Computed values

When B3 In2 N5 (space group I-4m2, No. 119) (pressurized to 2 GPa) is calculated with PET-OMat-S (machine-learned potential), the volume is 9 Å³ per atom.
When AgIn6Sn (space group P4/mmm) is calculated with PET-MAD-S 1.6 (machine-learned potential) (remark: doubtful: it relaxed to a cell whose proportions differ from the given one's by over 8%), the volume is 25 Å³ per atom.